Simulation summary

When cubic Ag3CuBr4 (Pm-3m) is calculated with r2SCAN+rVV10, the atomic volume is 23 Å³/atom.